Task: estimate the HSE06 ΔSCF on r²SCAN+rVV10 geometries result for an Al atom (in C2H6AlO; bonded to O and C, and to 2 O of the surface) of the adsorbed product of the step O-AlEt2* + H2O → O-AlEt(OH)* + C2H6 (earlier: AlEt3 monomer binds at O-H and loses Et as C2H6) on hydroxyl-terminated α-Al<sub>2</sub>O<sub>3</sub>(0001) at a bridging OH coverage of 15.3 nm⁻² (coverage = 0.73/nm2) (remark: not checked against measurements; the product may have lower forms).
Answer: Al 2p3/2 binding energy shift with respect to Al bound to 3 C in gas-phase triethylaluminum -1.42 eV